Computed values

Calculations on a regular O atom (as a self-trapping site) near the interface of amorphous HfO2 on amorphous In3GaZn2O8 (a-In3GaZn2O8 side, 1.3 Å from interface 1, local coordination 1 Hf + 2 In) with TASK (remark: one site in one model; shallow levels aren't counted) yield a stable charge across the gap of amorphous In3GaZn2O8 of 0.00 e.